At the vdW-DF-cx level, an isolated sheet of GaS2 (P-1) (1 layer) shows an electron affinity of 3.7 eV.